Simulation summary

When trigonal CsSrIrCl6 [#149] is calculated with r2SCAN+rVV10, the mean electron effective mass is 5.90 electron masses.
When C10H10Cl2CuN2 [P21/c] is calculated with r2SCAN+rVV10, the mean electron effective mass is 26.00 electron masses.
We ran r2SCAN+rVV10 on tetragonal Cs2TcCl5F [#107] and found that its mean electron effective mass is 41.00 electron masses.
When pyrite-type SiN2 is calculated with r2SCAN, the mean electron effective mass is 0.67 electron masses.
When orthorhombic K2ZnSi [#63] is calculated with r2SCAN, the mean electron effective mass is 0.82 electron masses.
We ran r2SCAN on monoclinic La(SeO3)F [#14] and found that its mean electron effective mass is 10.00 electron masses.
When Sr3TaP3O [Pnma] is calculated with r2SCAN+rVV10, the mean electron effective mass is 0.85 electron masses.
We ran r2SCAN+rVV10 on monoclinic K2NdPmTe4 [#10] and found that its mean electron effective mass is 0.49 electron masses.
We ran r2SCAN on trigonal BaRuVO6 [#149] and found that its mean electron effective mass is 2.80 electron masses.
When orthorhombic Ba2FeScO5 [#36] is calculated with r2SCAN+U, the mean electron effective mass is 24.00 electron masses.
We ran r2SCAN+rVV10 on monoclinic Cs4HBrCl2 [#10] and found that its mean electron effective mass is 0.74 electron masses.
We ran r2SCAN on NiMn3Cr8S16 [R3m] and found that its mean electron effective mass is 5.50 electron masses.
When wurtzite-stannite copper cadmium germanium sulfide is calculated with r2SCAN, the mean electron effective mass is 0.17 electron masses.
When orthorhombic LiCa2InGe2 [#62] is calculated with r2SCAN, the mean electron effective mass is 0.31 electron masses.
We ran r2SCAN+U on monoclinic Na3InCr2O6 [#12] and found that its mean electron effective mass is 2.30 electron masses.
We ran r2SCAN on rhombohedral La6TcO12 [#148] and found that its mean electron effective mass is 14.00 electron masses.
We ran r2SCAN+rVV10 on tetragonal Cs3Tl2I3Br2 [#139] and found that its mean electron effective mass is 0.50 electron masses.
We ran r2SCAN on monoclinic NaAgNpS3 [#11] and found that its mean electron effective mass is 10.00 electron masses.
When monoclinic TbTmSi2O7 [#5] is calculated with r2SCAN, the mean electron effective mass is 0.53 electron masses.
We ran r2SCAN on monoclinic SrCuF5 [#15] and found that its mean electron effective mass is 3.80 electron masses.
We ran r2SCAN+rVV10 on K2Li2PaSe4 [C2/m] and found that its mean electron effective mass is 6.90 electron masses.
When rhombohedral Na2LiScCl6 [#146] is calculated with r2SCAN, the mean electron effective mass is 17.00 electron masses.
When rhombohedral Mn3PtS8 [#166] is calculated with r2SCAN+rVV10, the mean electron effective mass is 1.00 electron masses.
We ran r2SCAN on RbScTi2O6 [C2/c] and found that its mean electron effective mass is 2.50 electron masses.
We ran r2SCAN on K2SbCl3F2 [P212121] and found that its mean electron effective mass is 2.90 electron masses.
When tetragonal SrHg2CdF8 [#119] is calculated with r2SCAN, the mean electron effective mass is 0.46 electron masses.
We ran r2SCAN+rVV10 on monoclinic CsKVS3 [#12] and found that its mean electron effective mass is 3.00 electron masses.
When LaPoF [P63/mmc] is calculated with r2SCAN, the mean electron effective mass is 0.36 electron masses.
We ran r2SCAN on tetragonal Ca2GeSiN4 [#82] and found that its mean electron effective mass is 0.39 electron masses.
We ran r2SCAN on tetragonal Na3RuH7 [#136] and found that its mean electron effective mass is 0.81 electron masses.
We ran r2SCAN+rVV10 on triclinic C10H11NO3S [#2] and found that its mean electron effective mass is 3.70 electron masses.
We ran r2SCAN+rVV10 on monoclinic AgSCl [#8] and found that its mean electron effective mass is 0.64 electron masses.